Ga2AlBP4 in #6 / RPBE (remark: doubtful) / electron effective mass 0.22 m0
AlGaPAs in P-4m2, 4 + 4 superlattice / GGA-PBEsol / average volume per atom 21.5 A^3/atom